Computed values

C2GaSbZr4 in P-6m2, no. 187; r²SCAN; G 77.7 GPa; Young modulus 196 GPa; Poisson ratio 0.26; mass per unit volume 6.89 g/cm³; B 137 GPa; A^U 0.14
Br2Cs5Sb2 in Cmce, no. 64; r2SCAN+rVV10; formation enthalpy -1.23 eV per atom
Ba3CaF8 in I4/mmm; r²SCAN; B 66.1 GPa
In4S7Sn in Pc, no. 7; r2SCAN+rVV10; computed Eg^dir 2.22 eV; computed band gap with SOC 2.07 eV
Ba5Ga6F2 in P-3c1; r²SCAN; 5p orbital population per Ba atom (occupied states) 5.9; VBM-referenced center of mass of the occupied Ba 5p partial DOS -14.03 eV; 4s orbital population per Ga atom (occupied states) 1.3; VBM-referenced center of mass of the occupied Ga 4s partial DOS -5.29 eV; 4p orbital population per Ga atom (occupied states) 2.4; VBM-referenced center of mass of the occupied Ga 4p partial DOS -1.86 eV
Zr2TiNi2Pd2As4 in Pm; r²SCAN; formation enthalpy -0.84 eV per atom
AgLa3N in Cmcm, no. 63; r2SCAN+rVV10; G 15.8 GPa; Young modulus 43.3 GPa; Poisson ratio 0.37; mass per unit volume 6.93 g/cm³; B 56.3 GPa; A^U 0.53
F6O2V3 in P-1, no. 2; r2SCAN+U; me* 2.60 m_0
Rb2TlAlAs2 in Ibam; r2SCAN+rVV10; principal EFG component Vzz at the Al site 0.44 ×10²¹ V/m²; (Vxx − Vyy)/Vzz at the Al site 0.04; magnitude of e²qQ/h at the Al site 1.57 MHz; highest Al NQR frequency 0.470 MHz; principal EFG component Vzz at the As site 2.83 ×10²¹ V/m²; (Vxx − Vyy)/Vzz at the As site 0.94
Ag2BaF6Mg in P2_1/c, no. 14; r²SCAN; hole eff. mass (b direction) 5.5 m_0; hole effective mass at 10° from the a axis 7.9 m_0; effective hole mass along a direction tilted 10° from the normal to the a–b plane 47 m_0
Ca2FePt2 in Immm, no. 71; r2SCAN+SOC; magnetocrystalline anisotropy constant 7.76 MJ/m³; magnetic anisotropy energy (MAE) 5.0 meV per magnetic atom
Ag4LaMg2Sc in R-3m, no. 166; r²SCAN; abs. cross section per particle volume (small sphere in water, 400–700 nm) 31 μm²/μm³; abs. cross section per particle volume (small sphere in water, 700–1350 nm) 6.9 μm²/μm³
AuMgZn4 in F-43m, no. 216; r²SCAN; compression modulus 98 GPa
F2Mn3O4 in P2_1/c, no. 14; r2SCAN+U; effective density of states at the valence band edge at room temperature 1.5e+20 per cm³; energy offset ΔE to the next same-spin valence band 0.00 eV; absolute energy difference between the majority- and minority-spin VBMs 0.98 eV
As2BeMnRb in I-4m2, no. 119; r²SCAN; net magnetic moment μ 0.80 μB per atom
Al3GaZn2 in P6_3/mmc, no. 194; r²SCAN; ⟨q_Bader⟩(Zn) -0.44 e; ⟨q_Bader⟩(Ga) -0.45 e; ⟨q_Bader⟩(Al) 0.44 e
CuSn2Y3 in Pnma, no. 62; r²SCAN; DOS at the Fermi level (SOC included) 0.57 per eV per atom
La5MnOs3O16 in P-1; r2SCAN+U; formation enthalpy -2.71 eV per atom
CaSi2 in P63mc; r²SCAN; electronic DOS at the Fermi energy 0.12 per eV per atom
CsPu(AsO4)2 in P-3; r²SCAN; electron effective mass for density of states calculations 24 m_0; electron effective density of states (Nc) at room temperature 2.9e+21 per cm³; energy distance to the next-lowest conduction band with the same spin orientation 0.37 eV; absolute energy difference between the majority- and minority-spin conduction band edges 0.43 eV; mh 7.6 m_0; DOS effective mass m*_DOS (holes) 8.4 m_0
Ba2Mn2O5 in Pbam, no. 55; HSE; largest sphere-integrated Mn moment magnitude 3.23 μ_B
C20H25NO5 in P1; r2SCAN+rVV10; ⟨q_Bader⟩(C) 0.29 e; ⟨q_Bader⟩(H) 0.03 e; ⟨q_Bader⟩(O) -1.11 e; ⟨q_Bader⟩(N) -1.08 e
Ba2O6OsTl in C2/m, no. 12; HSE; computed Eg^dir 1.12 eV
Bi2Ca4N in I4/mmm, no. 139; r2SCAN+rVV10; abs. cross section per particle volume (small sphere in water, 400–700 nm) 2.0 μm²/μm³; abs. cross section per particle volume (small sphere in water, 700–1350 nm) 17 μm²/μm³